Compound & System & Functional & Remark & Result \\
\hline
pristine Ru(0001) & reaction Ru(dmpd)2 → C14H21Ru* + H* (by C-H scission; Ru(dmpd)2 = bis(2,4-dimethylpentadienyl)ruthenium) at a full inhibitor layer of aniline (bound by aniline → C6H6N* + ½ H2; 1.9 per nm²), less one molecule per cell,, 1.57 nm² cell, gas at 10 Pa & transition-state theory on r2SCAN+rVV10 & not checked against measurements; with estimated vibrations & Arrhenius activation energy E_a with the adsorbed state as initial state, T = 250 °C 0.03 eV; log₁₀ of the Arrhenius prefactor for the surface reaction starting from the adsorbed state, in s⁻¹, at 250 °C 13.1; log10 of the rate constant from the adsorbed state in s⁻¹ at 250 °C 12.8; log10(k_rev/s⁻¹) at 250 °C 6.5; log10 of the fraction of impinging molecules that react at 250 °C 0.0 \\
amorphous HfO2 with 6.7 OH per nm² & reaction Ru(tmm)(CO)3 → Ru(tmm)(CO)2* + CO (Ru(tmm)(CO)3 = tricarbonyl(trimethylenemethane)ruthenium) at a full inhibitor layer of (dimethylamino)trimethylsilane (bound by SiMe3(NMe2) + H* → SiC3H9* + C2H7N; 2.5 per nm²), 1.19 nm² cell, gas at 10 Pa & transition-state theory on r2SCAN+rVV10 & not checked against measurements; a higher saddle may lie on the way; an unconfirmed saddle; one patch of a glass that a learned potential made; with estimated vibrations & Arrhenius activation energy E_a with the adsorbed state as initial state, T = 250 °C 2.93 eV; log₁₀ of the Arrhenius prefactor for the surface reaction starting from the adsorbed state, in s⁻¹, at 250 °C 13.2; log10 of the rate constant from the adsorbed state in s⁻¹ at 250 °C -15.0; log10(k_rev/s⁻¹) at 250 °C 7.4; log10 of the fraction of impinging molecules that react at 250 °C -26.7 \\
amorphous Si3N4 with 4.3×10¹⁴ cm⁻² NH2 and 4.3×10¹⁴ cm⁻² NH & reaction N-H* + MoO2Br2 → N-MoO2Br* + HBr at a full inhibitor layer of acetic acid (bound by AcOH + NH2* → C2H3O2* + NH3; 4.3 per nm²), 1.16 nm² cell, gas at 10 Pa & transition-state theory on r2SCAN+rVV10 & not checked against measurements; its edge-sharing tetrahedra may be unusually reactive; one patch of a glass that a learned potential made; the slab has a lower form; with estimated vibrations & Arrhenius activation energy E_a with the adsorbed state as initial state, T = 400 °C 1.49 eV; log₁₀ of the Arrhenius prefactor for the surface reaction starting from the adsorbed state, in s⁻¹, at 400 °C 13.2; log10 of the rate constant from the adsorbed state in s⁻¹ at 400 °C 2.0; log10(k_rev/s⁻¹) at 400 °C 9.8; log10 of the fraction of impinging molecules that react at 400 °C -8.3 \\
bare Mo(110) & reaction Hf(NMe2)4 → C8H23HfN4* + H* (by C-H scission; Hf(NMe2)4 = tetrakis(dimethylamido)hafnium) at a full inhibitor layer of bis(dimethylamino)dimethylsilane (bound by SiMe2(NMe2)2 → SiC6H17N2* + ½ H2; 2.0 per nm²), less one molecule per cell,, 1.54 nm² cell, gas at 10 Pa & transition-state theory on optB88-vdW//r2SCAN+rVV10 & not checked against measurements; an unconfirmed saddle; the inhibitors move aside, over an unknown barrier; with estimated vibrations & Arrhenius activation energy E_a with the adsorbed state as initial state, T = 250 °C 0.72 eV; log10 of the rate constant from the adsorbed state in s⁻¹ at 250 °C 6.2; log10(k_rev/s⁻¹) at 250 °C 2.0; log10 of the fraction of impinging molecules that react at 250 °C -3.4 \\
pristine W(110) & reaction MoCl5 → MoCl4* + Cl* at a full inhibitor layer of trimethylamine (bound by NMe3 → C3H8N* + ½ H2; 3.4 per nm²), 1.48 nm² cell, gas at 10 Pa & transition-state theory on rev-vdW-DF2//r2SCAN+rVV10 & not checked against measurements; with estimated vibrations & Arrhenius activation energy E_a with the adsorbed state as initial state, T = 400 °C 0.33 eV; log10 of the rate constant from the adsorbed state in s⁻¹ at 400 °C 10.7; log10(k_rev/s⁻¹) at 400 °C 12.9; log10 of the one-way (forward) rate per site in s⁻¹ at 400 °C, with no reverse reaction 4.1 \\
methylated amorphous SiO2 with 2.8 Si-CH3/nm² and 1.4 OH/nm² (model of SiOCH) & reaction C3H9Si* + H2 → C3H10Si + H* at a full inhibitor layer of (dimethylamino)trimethylsilane (bound by SiMe3(NMe2) + H* → SiC3H9* + C2H7N; 0.7 per nm²), 1.45 nm² cell, gas at 10 Pa & transition-state theory on rev-vdW-DF2//r2SCAN+rVV10 & r2SCAN+rVV10 missed its lab check on layers' densities and losses; one patch of a glass that a learned potential made; the slab may have a lower form & Arrhenius activation energy E_a with the adsorbed state as initial state, T = 250 °C 2.50 eV; log10 of the rate constant from the adsorbed state in s⁻¹ at 250 °C -15.2; log10(k_rev/s⁻¹) at 250 °C -2.7; Arrhenius desorption energy E_des of the gaseous product, T = 250 °C 0.34 eV; lg(k_des/s⁻¹) for gaseous product desorption, T = 250 °C 12.4; log10 of the fraction of impinging molecules that react at 250 °C -26.9 \\
pristine Cu(111) & reaction [C4H9S]* + HfI4 → I* + [C4H9S]HfI3 at a full inhibitor layer of butanethiol (bound by BuSH → C4H9S* + ½ H2; 6.1 per nm²), less one molecule per cell,, 1.48 nm² cell, gas at 10 Pa & transition-state theory on rev-vdW-DF2//r2SCAN+rVV10 & not checked against measurements; from a constrained structure, not a true saddle; with estimated vibrations & Arrhenius activation energy E_a with the adsorbed state as initial state, T = 250 °C 1.69 eV; log10 of the rate constant from the adsorbed state in s⁻¹ at 250 °C -2.5; log10 of the fraction of impinging molecules that react at 250 °C -16.0 \\
amorphous Al2O3 surface with an OH density of 7.2 nm⁻² & reaction OH* + iPrOH → OiPr* + H2O (iPrOH = isopropanol), 1.11 nm² cell, gas at 10 Pa & transition-state theory on rev-vdW-DF2//r2SCAN+rVV10 & this method missed its lab check on sticking probabilities; one patch of a glass that a learned potential made; the slab has a lower form & Arrhenius activation energy E_a with the adsorbed state as initial state, T = 250 °C 0.86 eV; log10 of the rate constant from the adsorbed state in s⁻¹ at 250 °C 3.9; log10(k_rev/s⁻¹) at 250 °C 7.9; log10 of the fraction of impinging molecules that react at 250 °C -3.8 \\
bare C54-phase TiSi2(001) & reaction Ru(tmm)(CO)3 → Ru(tmm)(CO)2* + CO* (Ru(tmm)(CO)3 = tricarbonyl(trimethylenemethane)ruthenium) at a full inhibitor layer of 3-hexyne (bound by hexyne → C6H9* + H*; 2.6 per nm²), 1.57 nm² cell, gas at 10 Pa & transition-state theory on optB88-vdW//r2SCAN+rVV10 & not checked against measurements; an unconfirmed saddle; the slab has a lower form; with estimated vibrations & Arrhenius activation energy E_a with the adsorbed state as initial state, T = 250 °C 1.47 eV; log10 of the rate constant from the adsorbed state in s⁻¹ at 250 °C -2.8; log10(k_rev/s⁻¹) at 250 °C 4.9; log10 of the one-way (forward) rate per site in s⁻¹ at 250 °C, with no reverse reaction -11.1 \\
clean TiN (100) facet & reaction [C4H10O3P]* + Ru(chd)(CO)3 → [C4H10O3P]Ru(chd)(CO)2* + CO (Ru(chd)(CO)3 = tricarbonyl(1,3-cyclohexadiene)ruthenium) at a full inhibitor layer of butylphosphonic acid (bound by BuPO3H2 → PC4H10O3* + ½ H2; 5.6 per nm²), 1.78 nm² cell, gas at 10 Pa & transition-state theory on r2SCAN+rVV10 & not checked against measurements; from a constrained structure, not a true saddle; its electronic state is in doubt; with estimated vibrations & Arrhenius activation energy E_a with the adsorbed state as initial state, T = 250 °C 7.98 eV; log₁₀ of the Arrhenius prefactor for the surface reaction starting from the adsorbed state, in s⁻¹, at 250 °C 11.3; log10 of the rate constant from the adsorbed state in s⁻¹ at 250 °C -65.6 \\
pristine Pt(111) & reaction [C2H3O2]* + MoCl5 → Cl* + [C2H3O2]MoCl4* at a full inhibitor layer of acetic acid (bound by AcOH → C2H3O2* + ½ H2; 7.2 per nm²), 1.67 nm² cell, gas at 10 Pa & transition-state theory on rev-vdW-DF2//r2SCAN+rVV10 & not checked against measurements; an unconfirmed saddle; each molecule is taken to wait as the bound ion; the adsorbed precursor is ionized, so this holds only at about one per cell; with estimated vibrations & Arrhenius activation energy E_a with the adsorbed state as initial state, T = 400 °C 2.78 eV; log10 of the rate constant from the adsorbed state in s⁻¹ at 400 °C -8.9 \\